Calculations on neutral antisite In on the Pt sublattice (InPt) in Pt<sub>3</sub>In<sub>8</sub>Ga (Pm-3m, cubic) (24-atom cell, μ<sub>i</sub> = μ<sub>i</sub>(pure element)) with HSE (remark: doubtful: it includes the strain energy of another functional's geometry) yield a formation energy of 2.43 eV. Calculations on neutral antisite Ni on the Co sublattice (NiCo) in CoNi<sub>3</sub>Cu<sub>4</sub> (P4mm, tetragonal) (32-atom cell, μ<sub>i</sub> = μ<sub>i</sub>(pure element)) with GGA-PBEsol yield a formation energy of -0.21 eV. With GGA-PBEsol, we obtain for a neutral vacancy on the Pd sublattice (VPd) in SrPd<sub>4</sub>Si<sub>2</sub> (P4<sub>2</sub>/mnm, tetragonal) (28-atom cell, μ<sub>i</sub> = μ<sub>i</sub>(pure element)) a formation energy of 2.10 eV. Calculations on a neutral vacancy on the Cu sublattice (VCu) in CaScCuS<sub>2</sub>Te (Cmcm, orthorhombic) (36-atom cell, μ<sub>i</sub> = μ<sub>i</sub>(pure element)) with SevenNet-0 (machine-learned potential) yield a formation energy of 0.37 eV. Calculations on a neutral Zn vacancy in LaZnF5 (C2/c) (28-atom cell, from the pure elements) with HSE yield a formation energy of 10.59 eV. With HSE, we obtain for a neutral vacancy on the Te sublattice (VTe) (site 1 of 3) in Cd<sub>8</sub>Se<sub>5</sub>Te<sub>3</sub> (P3m1, trigonal) (48-atom cell, μ<sub>i</sub> = μ<sub>i</sub>(pure element)) a formation energy of 2.66 eV. With HSE, we obtain for a neutral vacancy on the O sublattice (VO) (next to 2 Ge and 1 Sn) in SnGe<sub>2</sub>SiO<sub>8</sub> (P2/m, monoclinic) (48-atom cell, μ<sub>i</sub> = μ<sub>i</sub>(pure element)) (remark: doubtful: it includes the strain energy of another functional's geometry) a formation energy of 4.29 eV. Calculations on neutral H at an interstitial site (H<sub>i</sub>) in AgGeTaO<sub>5</sub> (C2/c, monoclinic) (32-atom cell, μ<sub>i</sub> = μ<sub>i</sub>(pure element)) with HSE (remark: doubtful: it includes the strain energy of another functional's geometry) yield a formation energy of 1.82 eV. With r²SCAN, we obtain for a neutral vacancy (VNa) in body-centered cubic Na (32-atom cell, μ<sub>i</sub> = μ<sub>i</sub>(pure element)) a formation energy of 0.40 eV. Experimentally, Na (bcc, Im-3m) has a vacancy formation energy of 0.39 eV (one of two values listed). Calculations on a neutral vacancy on the Pd sublattice (VPd) (5-fold site) in La<sub>2</sub>Pd<sub>3</sub>Zn<sub>4</sub>Al (P-4m2, tetragonal) (30-atom cell, μ<sub>i</sub> = μ<sub>i</sub>(pure element)) with vdW-DF3-opt2 (remark: doubtful: it includes the strain energy of another functional's geometry) yield a formation energy of 1.62 eV. With GGA-PBEsol, we obtain for a neutral vacancy on the La sublattice (VLa) (16-fold site) in La<sub>2</sub>Pd<sub>5</sub>Zn<sub>2</sub> (P4/mmm, tetragonal) (36-atom cell, μ<sub>i</sub> = μ<sub>i</sub>(pure element)) (remark: doubtful) a formation energy of 3.67 eV. With HSE, we obtain for a neutral native Al interstitial (Al<sub>i</sub>) in Zn<sub>3</sub>Al<sub>2</sub>O<sub>6</sub> (R3m, rhombohedral) (44-atom cell, μ<sub>i</sub> = μ<sub>i</sub>(pure element)) (remark: doubtful: it includes the strain energy of another functional's geometry) a formation energy of 4.56 eV. With HSE, we obtain for a neutral Ca vacancy in Ca2Pd2Cu4P5 (I4/mmm) (26-atom cell, from the pure elements) (remark: doubtful: it includes the strain energy of another functional's geometry) a formation energy of 3.42 eV. With LDA, we obtain for neutral antisite Fe on the Al sublattice (FeAl) in FeAlSi (I4mm, tetragonal) (27-atom cell, μ<sub>i</sub> = μ<sub>i</sub>(pure element)) (remark: doubtful: it includes the strain energy of another functional's geometry) a formation energy of 0.32 eV. Calculations on neutral antisite P on the In sublattice (PIn) (site 2 of 2) in In<sub>3</sub>AlP<sub>2</sub>As<sub>2</sub> (C2, monoclinic) (32-atom cell, μ<sub>i</sub> = μ<sub>i</sub>(pure element)) with PET-OMat-S (machine-learned potential) yield a formation energy of 2.00 eV. With PET-OMAD-S (machine-learned potential), we obtain for a neutral vacancy on the Zr sublattice (VZr) in ZrNbZn<sub>6</sub> (P4/mmm, tetragonal) (32-atom cell, μ<sub>i</sub> = μ<sub>i</sub>(pure element)) a formation energy of 2.77 eV. Calculations on neutral antisite Hf on the vanadium sublattice (Hf<sub>V</sub>) in HfVS<sub>4</sub> (P-3m1, trigonal) (36-atom cell, μ<sub>i</sub> = μ<sub>i</sub>(pure element)) with LDA (remark: doubtful: it includes the strain energy of another functional's geometry) yield a formation energy of -2.75 eV. Calculations on a neutral vacancy on the Ga sublattice (VGa) (4-fold site) in La<sub>2</sub>Rh<sub>4</sub>ZnGa<sub>3</sub> (P-4m2, tetragonal) (30-atom cell, μ<sub>i</sub> = μ<sub>i</sub>(pure element)) with rev-vdW-DF2 (remark: doubtful: it includes the strain energy of another functional's geometry) yield a formation energy of 1.92 eV. With HSE, we obtain for a neutral Sc-on-Y antisite in YSc2Rh3 (P4/mmm) (24-atom cell, from the pure elements) (remark: doubtful: it includes the strain energy of another functional's geometry) a formation energy of -0.41 eV. Calculations on neutral antisite Zr on the Sb sublattice (ZrSb) (site 1 of 2) in Zr<sub>3</sub>Pd<sub>4</sub>Sb<sub>4</sub> (I-42m, tetragonal) (33-atom cell, μ<sub>i</sub> = μ<sub>i</sub>(pure element)) with GGA-PBEsol yield a formation energy of 3.65 eV. Calculations on neutral antisite Ni on the Ga sublattice (NiGa) (4-fold site) in La<sub>2</sub>Ni<sub>4</sub>InGa<sub>3</sub> (P-4m2, tetragonal) (30-atom cell, μ<sub>i</sub> = μ<sub>i</sub>(pure element)) with LDA (remark: doubtful: it includes the strain energy of another functional's geometry) yield a formation energy of 1.40 eV. With optB88-vdW, we obtain for a neutral W-on-Mo antisite (site 2 of 2) in WMo3Se8 (Imm2) (24-atom cell, from the pure elements) (remark: doubtful: it includes the strain energy of another functional's geometry) a formation energy of 0.38 eV. With GGA-PBEsol, we obtain for neutral antisite W on the Ni sublattice (WNi) in WNi<sub>2</sub> (P6/mmm, hexagonal) (Ni-rich limit, 36-atom supercell) a formation energy of 2.08 eV. With r2SCAN+rVV10, we obtain for a neutral vacancy on the Cs sublattice (VCs) in CsK<sub>2</sub>CoO<sub>2</sub> (I4/mmm, tetragonal) (30-atom cell, μ<sub>i</sub> = μ<sub>i</sub>(pure element)) a formation energy of 0.71 eV.